First-principles data

Crystal  System  Method  Remark  Result
low-density amorphous InGaZnO4 (4.75 g/cm³)  O atom (bonded to 1 In and 2 Ga; 3.88 Å from the defect) at an O vacancy holding one H (charge +1; as H on metal; the missing O was bonded to 2 In and 1 Zn; nearest metals In at 1.7 Å, In at 2.4 Å, Ga at 3.1 Å, Zn at 3.3 Å and In at 3.6 Å)  r2SCAN  not checked against measurements; a learned potential made the glass; without the cell's charged background, about 0.2 eV higher per unit of positive charge; with the core hole its sign may differ  ΔEB(O 1s, initial state) with respect to the pristine-film O average 0.08 eV; ΔEB(O 1s, initial state) with respect to the same site in the defect-free cell -0.01 eV
mixed OH- and H-terminated Ge(100)-(2×1), one of each on every dimer, OH all on one side of the dimer row  reaction O-H* + AlCl3 → O-AlCl2* + HCl (first ligand exchange), 1.28 nm² surface cell  rev-vdW-DF2//r²SCAN+rVV10  not checked against measurements  energy of adsorption before reaction, with negative values for bound states -2.19 eV; reaction energy with both reactants and products at infinite separation -1.13 eV; reaction energy from separated reactants to adsorbed products, before desorption -1.37 eV; E_des of the gaseous product 0.23 eV
hydroxylated monoclinic HfO2(001), with 7.6 bridging OH per nm²  surface Hf atom (bonded to 6 O, and to N of the adsorbate; 1.0 Å below the adsorbate-free surface's top heavy atom) beside reacted Hf(NMe2)4 (turned into C8H25HfN4 (with H from the slab, on Hf and O)), coverage 0.95 per nm²  HSE06 ΔSCF on r²SCAN+rVV10 geometries  its lab check passed, but had no case like this; other products may be lower; less sure for a transition metal in a compound  Hf 4f7/2 chemical shift referenced to the substrate's own Hf 4f7/2 line 0.08 eV
SiMe4 adsorbed on α-cristobalite SiO2(101) with 4.9 Si-CH3 per nm²  intact molecule, surface coverage 0.61 nm^-2  r²SCAN+rVV10  -  closest nonbonded H···H contact between adsorbate and surface 2.23 Å
Si(100)-(2×1) with the dangling bond of every dimer atom saturated by one H  surface Si atom (bonded to 3 Si, and to Zr of the adsorbate; level with the adsorbate-free surface's top heavy atom) beside the adsorbed product of the step Si-H* + ZrCl4 → Si-ZrCl3* + HCl, surface coverage 0.85 nm⁻²  r²SCAN ΔSCF on r²SCAN+rVV10 geometries  its lab check passed, but had no case like this; the product may have lower forms  Si 2p3/2 core ionization energy (relative to the vacuum level of the surface with no adsorbate, calibrated using one experimental peak) 103.63 eV; Si 2p3/2 chemical shift referenced to the substrate's own Si 2p3/2 line -0.22 eV; Si 2p3/2 BE shift from the substrate line (initial-state part only) -0.26 eV; screening component of the substrate-referenced silicon 2p3/2 binding-energy shift 0.04 eV
amorphous indium-gallium oxide (1:2 In:Ga)  O atom (bonded to 1 In and 2 Ga; 3.18 Å from the defect) at an O vacancy holding one H (charge +1; as H on metal; the missing O was bonded to 4 In; nearest metals In at 2.1 Å, In at 2.2 Å, In at 2.3 Å, Ga at 3.3 Å and In at 3.6 Å)  r2SCAN  such values missed their lab check; a learned potential made the glass  C_Q(¹⁷O) 4.97 MHz; EFG asymmetry parameter η 0.27
clean (0001) surface of ruthenium  reaction Ru(tmm)(CO)3 → C7H5O3Ru* + H* (by C-H scission; Ru(tmm)(CO)3 = tricarbonyl(trimethylenemethane)ruthenium) at a full inhibitor layer of pivalic acid (bound by tBuCOOH → C5H9O2* + ½ H2; 3.8 per nm²), less one molecule per cell,, surface cell area 1.57 nm², p = 10 Pa  transition-state theory on r²SCAN+rVV10  not checked against measurements; from a constrained structure, not a true saddle; the inhibitors move aside, over an unknown barrier; the top may be a constrained point on the way into the layer; with estimated vibrations  Arrhenius activation energy of the reaction from the adsorbed state at 250 °C 0.46 eV; log₁₀ of the Arrhenius prefactor for the surface reaction starting from the adsorbed state, in s⁻¹, at 250 °C 12.1; log10(k/s⁻¹) from the adsorbed state at 250 °C 7.6; log10 of the reverse rate constant in s⁻¹ at 250 °C 2.0; log10 γ (γ = reaction probability per collision) at 250 °C -5.6
CH3CH2OH(ads) on Cu(111)  -  r²SCAN+rVV10//rev-vdW-DF2  the same calculation in rev-vdW-DF2 missed its lab check  ΔE_ads (negative for stable adsorption) -0.66 eV; formation energy relative to CH4(g), H2O(g) and H2(g) 1.18 eV
InAs (indium arsenide)  substitutional selenium on the arsenic site  DD-RSH-CAM + a hydrogenic model with r²SCAN's band mass  spin-orbit coupling matters here, and is left out; this method missed its lab check  charge-state transition level (1+/0) referenced to the VBM 0.53 eV; charge-state transition level (1+/0) under the CBM 0.00 eV
non-crystalline Si3N4 with areal densities of 4.3 F and 4.3 NH per square nanometre  reaction BuSH → SBu* + H* (by S-H scission, opening one of the surface's Si-N bonds; BuSH = butanethiol), 1.16 nm² supercell  ωB97M-V//r²SCAN+rVV10  r2SCAN+rVV10 missed its lab check on barriers; its edge-sharing tetrahedra may be unusually reactive; one patch of a glass that a learned potential made; the slab has a lower form  activation barrier from the adsorbed state 1.24 eV; ETS relative to the separated reactants 0.47 eV
amorphous indium gallium zinc oxide with an atomic ratio of In:Ga:Zn = 1:3:2  In atom (with a share of the trapped electrons; neighbours O at 2.08, 2.19 and 2.37 Å; nearest metal Ga at 2.71 Å; 2.96 Å from the defect) at an O vacancy holding one H (charge -1; as H on metal; the missing O was bonded to 1 In and 2 Ga; nearest metals Ga at 1.8 Å, Ga at 2.0 Å, Ga at 2.8 Å, In at 3.0 Å and Zn at 3.3 Å)  HSE06 on r²SCAN geometries  such values missed their lab check, which had only other elements; a learned potential made the glass; metals trap two of the electrons, and in HSE06 such forms are almost never as stable as charge +1; includes a lasting rearrangement of the glass; the sign means little, as η is near 1  nuclear quadrupole interaction constant C_Q(¹¹⁵In) 432 MHz; EFG asymmetry parameter η 0.94